{"formula": "Ti2Nb2CuGe", "sg": "F222", "xc": "isotropic Eliashberg theory in PBEsol", "isotropic Eliashberg Tc [K]": 2.3}
{"formula": "S4 W2 Xe1", "sg": "P-6m2", "xc": "DFT-HSE06", "computed VBM–CBM gap [eV]": 2.07}
{"formula": "Cl1 I1 O3 Zn1", "sg": "R3", "xc": "r2SCAN+rVV10", "heat of formation [eV per atom]": -0.78}
{"formula": "AgAt", "sg": "Fm-3m", "xc": "r2SCAN+rVV10", "density ρ [g cm⁻³]": 8.77, "energy above the convex hull of competing phases [meV/atom]": 33}
{"formula": "Cu2 P2 Si2 Sr1", "sg": "Immm", "xc": "DFT-r2SCAN", "highest Γ-point phonon frequency without LO–TO splitting [cm^-1]": 478, "lowest optical phonon frequency [cm^-1]": 46, "in-phase vibration frequency of Sr and its periodic replicas [cm^-1]": 92}
{"formula": "Na4 O8 Sn3", "sg": "P4_132", "xc": "r2SCAN, of the electrons alone, at long wavelengths", "index of refraction (n)": 1.773, "Δn": 0.000}
{"formula": "Cs1 O3 Rb1 Sn1", "sg": "C2/c", "xc": "DFT-HSE06", "computed minimum direct band gap [eV]": 3.78}
{"formula": "Cu6 Hf1 Lu5 Si6", "sg": "P-31m", "case": "no spin", "xc": "DFT-r2SCAN", "computed VBM–CBM gap [eV]": 0.00}
{"formula": "Al4 Ni1 Yb1", "sg": "Cmcm", "xc": "DFT-r2SCAN", "heat of formation [eV per atom]": -0.53}
{"formula": "Ge1 In1 Sr1", "sg": "Pnma", "xc": "r2SCAN+rVV10", "spin polarization P of the electric current (P < 0 for minority spin) [%]": 0.0, "root-mean-square Fermi speed ⟨v_F²⟩^(1/2) [10⁵ m/s]": 7.51, "min. plasma freq. over all directions [eV]": 2.29, "bulk resistivity times mean free path, ρ0λ [10⁻¹⁶ Ω m²]": 28.7, "ρλ figure of merit along the optimum axis [10⁻¹⁶ Ω m²]": 14.8, "(ρλ)_max (worst axis) [10⁻¹⁶ Ω m²]": 64.3}
{"formula": "TaH (tantalum monohydride)", "sg": "P4_2/mmc", "xc": "DFT-r2SCAN", "total magnetic moment per atom [μB/atom]": 0.00}
{"formula": "NaSbS2 (sodium antimony disulfide)", "sg": "Cc", "xc": "r2SCAN+rVV10", "largest principal effective mass of holes [m0]": 1.17, "energy separation to the next band at the valence band maximum [eV]": 0.55, "minimum CB to CB+1 separation ΔE_min around the CBM [eV]": 1.59, "minimum splitting between the top two valence bands near the VBM [eV]": 0.42, "mean effective mass m* of the heavier charge carrier [m0]": 0.55}